* atomic fluorine adsorbed on TiN(100) exposing both N and Ti atoms: detailed balance with unit sticking on optB88-vdW//rev-vdW-DF2 (remark: the same calculation in rev-vdW-DF2 missed its lab check on binding energies) desorption rate constant at 200 °C, log10(k/s⁻¹) -44.1, desorption rate constant at 300 °C, log10(k/s⁻¹) -33.9, desorption rate constant at 400 °C, log10(k/s⁻¹) -26.7
* melt-quenched amorphous InGaZnO$_{4}$ (quench rate 270 K/ps), Zn atom (neighbours O at 1.91, 1.93 and 2.09 Å; H at 1.72 Å; nearest metal In at 3.16 Å; 1.72 Å from the defect) at an O vacancy holding one H (charge +1; as H on metal; the missing O was bonded to 2 In and 1 Zn; nearest metals Zn at 1.9 Å, In at 2.1 Å, In at 2.3 Å, Ga at 3.2 Å and Ga at 3.3 Å): LAK on r²SCAN geometries (remark: such values missed their lab check; a learned potential made the glass) ⁶⁷Zn quadrupolar coupling constant C_Q 17.7 MHz, electric-field-gradient (EFG) asymmetry η 0.59
* CHNH* → CNH* + H* on the Si-terminated C54-TiSi$_{2}$(111) surface: harmonic transition-state theory on rev-vdW-DF2 (remark: this method missed its lab check on barriers) 200 °C forward rate constant, log10(k/s⁻¹) 0.2, 300 °C forward rate constant, log10(k/s⁻¹) 2.5, 400 °C forward rate constant, log10(k/s⁻¹) 4.1
* oxygen vacancy near the a-Al$_{2}$O$_{3}$/a-InGaZn$_{4}$O$_{7}$ interface, 3.0 Å deep in the a-Al$_{2}$O$_{3}$ layer measured from interface 1, bonded to 3 Al: DFT-HSE06 (remark: one site in one model; one charge is only metastable; the defect moves or rebonds away from this site; not converged with the cell's size; a lower structure may be missing; this method missed its lab check; includes rebonding) mass-weighted distortion ΔQ (+2/0) 22.9 amu^½ Å